Q: What does a photodiode's simulation (drift-diffusion, with HSE06's gap and AMSET on r2SCAN's bands) give for CdK₂GeS₄ [#121] (remark: for evenly absorbed light, since the calculation absorbs none)?
A: The saturation current density J_sat is 2140.0 A/cm².